When the Ca₂O₅Sc₂ (0001) surface (space group P-3m1) is calculated with r²SCAN+rVV10, the energy of adsorption of H₂O using the density functional chosen for this attempt is -0.56 eV.
We ran r²SCAN+rVV10 on the INdO (001) surface (space group P4/nmm) and found that its energy of adsorption of H₂O using the density functional chosen for this attempt is -0.23 eV.
When the Ga₇Se₁₀ (10-10) surface (space group R32) (slab: large) is calculated with r²SCAN+rVV10, the energy of adsorption of H₂O using the density functional chosen for this attempt is -1.43 eV.
When the AlCs₂In₂RbSe₆ (110) surface (space group I4/mcm) is calculated with r²SCAN+rVV10, the energy of adsorption of H₂O using the density functional chosen for this attempt is -0.90 eV.